We ran rigid-ion Morse (force field) on Ba2ZrSnO6 (P4/mmm) and found that its bulk modulus is 167 GPa.